Task: estimate the r²SCAN result for migration of the Si interstitial in boron nitride in F-43m (path: the lowest for long-range travel, charge 0) (remark: not checked against measurements).
Answer: lowest eigenvalue of the saddle-point elastic dipole tensor relative to the orientation-averaged ground state (positive for lattice expansion) -35.1 eV, middle eigenvalue of ΔP = P_saddle − ⟨P_ground state⟩, with ⟨ ⟩ the average over orientations (positive for lattice expansion) -4.6 eV and largest principal value of the saddle-point elastic dipole tensor relative to the orientationally averaged ground-state dipole tensor (positive for lattice expansion) 60.0 eV

Task: estimate the HSE06 result for vacancy-assisted diffusion of substitutional S on O sites in wurtzite beryllia (path: the lowest for long-range travel within one plane, charge +2) (remark: a rival form or path lies close; not checked against measurements).
Answer: lowest eigenvalue of the saddle-point elastic dipole tensor relative to the orientation-averaged ground state (positive for lattice expansion) -8.7 eV, middle eigenvalue of ΔP = P_saddle − ⟨P_ground state⟩, with ⟨ ⟩ the average over orientations (positive for lattice expansion) 1.6 eV and largest principal value of the saddle-point elastic dipole tensor relative to the orientationally averaged ground-state dipole tensor (positive for lattice expansion) 11.3 eV

Task: estimate the HSE06 result for S migration by the interstitial mechanism in cubic Y2O3 in Ia-3 (path: the lowest for long-range travel, charge +2) (remark: not checked against measurements).
Answer: lowest eigenvalue of the saddle-point elastic dipole tensor relative to the orientation-averaged ground state (positive for lattice expansion) -11.6 eV, middle eigenvalue of ΔP = P_saddle − ⟨P_ground state⟩, with ⟨ ⟩ the average over orientations (positive for lattice expansion) -2.1 eV and largest principal value of the saddle-point elastic dipole tensor relative to the orientationally averaged ground-state dipole tensor (positive for lattice expansion) 10.9 eV

Task: estimate the r²SCAN result for vacancy-assisted diffusion of substitutional Mo on Ta sites in theta-tantalum mononitride in P-6m2 (path: the lowest for long-range travel within one plane) (remark: a rival form or path lies close; not checked against measurements).
Answer: lowest eigenvalue of the saddle-point elastic dipole tensor relative to the orientation-averaged ground state (positive for lattice expansion) 4.5 eV, middle eigenvalue of ΔP = P_saddle − ⟨P_ground state⟩, with ⟨ ⟩ the average over orientations (positive for lattice expansion) 11.2 eV and largest principal value of the saddle-point elastic dipole tensor relative to the orientationally averaged ground-state dipole tensor (positive for lattice expansion) 17.7 eV